Simulation summary

Task: estimate the PET-OMat-S (machine-learned potential) result for SnCoMnTi in F-43m (biaxial ε∥ = -1.5%, (001) plane).
Answer: softest optical mode frequency at q = 0 (negative if unstable) 212.3 cm^-1

Q: What does r2SCAN give for GaZn3Mn4Ge4 in Amm2?
A: The softest optical mode frequency at q = 0 (negative if unstable) is 93.75 cm^-1.

Task: estimate the GFN1-xTB (tight binding) result for wurtzite GaN ((10-10) in-plane biaxial strain of +3%, no out-of-plane cell relaxation).
Answer: softest optical mode frequency at q = 0 (negative if unstable) 98.46 cm^-1

Q: What does PBEsol give for Rb5Cs3S4 in Pm?
A: The softest optical mode frequency at q = 0 (negative if unstable) is 27.37 cm^-1, the mean electronic dielectric constant ε∞ is 3.848 and the orientationally averaged refractive index in the long-wavelength limit is 1.962.

Task: estimate the Stillinger-Weber (force field) result for wurtzite CdSe in P63mc (biaxial ε∥ = +2%, (10-10) plane).
Answer: softest optical mode frequency at q = 0 (negative if unstable) 72.15 cm^-1

Q: What does PET-MAD-S 1.6 (machine-learned potential) give for HfW2Si2C5 in P3m1 (lattice fixed to that of W2TiSi2C5)?
A: The softest optical mode frequency at q = 0 (negative if unstable) is 42.91 cm^-1.

Q: What does PET-OMAD-S (machine-learned potential) give for Mo2RuNb in Imm2?
A: The softest optical mode frequency at q = 0 (negative if unstable) is 108.3 cm^-1.

Q: What does r2SCAN+D3(BJ) give for LiBiOSe in P4/nmm (-2.25% biaxial strain in the (001) plane)?
A: The softest optical mode frequency at q = 0 (negative if unstable) is 58.38 cm^-1, the mean electronic dielectric constant ε∞ is 7.620, the orientationally averaged refractive index in the long-wavelength limit is 2.760 and the birefringence Δn (ne − no) is -0.260.

Q: What does PBEsol give for SrClBr in R-3m ((11-20) in-plane biaxial strain of +1%, no out-of-plane cell relaxation)?
A: The softest optical mode frequency at q = 0 (negative if unstable) is 57.93 cm^-1, the mean electronic dielectric constant ε∞ is 3.187 and the orientationally averaged refractive index in the long-wavelength limit is 1.785.

Task: estimate the PET-OMat-S (machine-learned potential) result for Ta2Si3C4Ge in I-4m2 (-1.5% biaxial strain in the (110) plane).
Answer: softest optical mode frequency at q = 0 (negative if unstable) 51.47 cm^-1

Q: What does SevenNet-l3i5 (machine-learned potential) give for Sc3As2S in P-3m1?
A: The softest optical mode frequency at q = 0 (negative if unstable) is 94.14 cm^-1.

Q: What does SevenNet-0 (machine-learned potential) give for Sc2AlIn in Fm-3m (on the lattice of Sc2ZnIn)?
A: The softest optical mode frequency at q = 0 (negative if unstable) is 113.1 cm^-1.